{"compound": "(001) monoclinic Fe3Co2Ni7 surface", "space_group": "C2", "system": "film thickness 6.0 Å", "method": "SevenNet-0 (machine-learned potential)", "surface energy γ [J/m²]": 1.82}
{"compound": "(100) tetragonal Ti2Ag surface", "space_group": "I4/mmm", "system": "film thickness 5.8 Å", "method": "HSEsol", "DOS near EF (about ±0.2 eV) [states/eV per atom]": 0.884}
{"compound": "rhombohedral MnBi2GeS6", "space_group": "R3", "system": "Mn_Bi[0] center (site 2 of 2), 30 atoms per supercell", "method": "AM05", "remark": "not the ground state; doubtful: the moment doesn't fit the electron count, so bands are partly filled on this k-mesh", "net magnetic moment of the simulation cell (spin only) [μB]": 14.68, "maximum local spin moment [μB]": 4.075}
{"compound": "(001) perovskite ScVO3 surface", "system": "film thickness 5.0 Å", "method": "PBEsol", "magnetic moment [μ_B/atom]": 0.40}
{"compound": "tetragonal Fe6PtPdNi4", "space_group": "P4mm", "method": "PET-OMat-S (machine-learned potential)", "elastic stiffness c44 [GPa]": 112.4, "Poisson's ratio νH in the Hill approximation": 0.272}
{"compound": "hexagonal Cr2RhN", "space_group": "P-6m2", "system": "V_N[0] center, 36 atoms per supercell, pure elements as reference", "method": "MACE-MPA-0 (machine-learned potential)", "ΔEf [eV]": 2.21}
{"compound": "SnGe4Te5", "space_group": "Cm", "system": "(010) surface, 4.2 Å film", "method": "HSE06@PBE", "VBM depth below vacuum [eV]": 4.47}
{"compound": "rhombohedral MnNiSTe", "space_group": "R3m", "system": "atomically thin sheet, 3L", "method": "rVV10", "DOS near EF (about ±0.2 eV) [states/eV per atom]": 0.560, "spin polarization near the Fermi level [%]": 36.38, "maximum local spin moment [μB]": 3.550}
{"compound": "rhombohedral Rh2Co5Ni", "space_group": "R3m", "method": "SevenNet-0 (machine-learned potential)", "compression modulus [GPa]": 245}
{"compound": "monoclinic Ge2OF4", "space_group": "Cc", "system": "V_F[0] center (site 1 of 4), 28 atoms per supercell", "method": "TASK", "net magnetic moment of the simulation cell (spin only) [μB]": 1}
{"compound": "(010) orthorhombic Cs2PdS2 surface", "space_group": "Immm", "system": "film thickness 7.4 Å", "method": "HSE12s", "VBM depth below vacuum [eV]": 4.10}
{"compound": "orthorhombic Ag4Zn3", "space_group": "Cmmm", "system": "V_Zn[0] center, 28 atoms per supercell", "method": "r2SCAN", "displacement d_max of the most displaced host atom [Å]": 0.173}
{"compound": "(100) orthorhombic CsRb2MgBr5 surface", "space_group": "Immm", "system": "film thickness 7.9 Å", "method": "LDA", "VBM depth below vacuum [eV]": 5.02}
{"compound": "Ca2Pt6Si3", "space_group": "P31m", "system": "neutral Pt vacancy (10-fold site), 33-atom cell", "method": "OFR2", "DOS near EF (about ±0.4 eV) [states/eV per atom]": 0.397}
{"compound": "Sc5SiS5", "space_group": "C2/m", "system": "(100) surface, 16.5 Å film", "method": "r2SCAN", "DOS near EF (about ±0.2 eV) [states/eV per atom]": 0.330}
{"compound": "tetragonal CrRh2Sn", "space_group": "P4/mmm", "system": "Pt_Rh center, sublattice concentration 1/16", "method": "LDA", "remark": "doubtful: it includes the strain energy of another functional's geometry", "ΔE_sub [eV]": -0.05}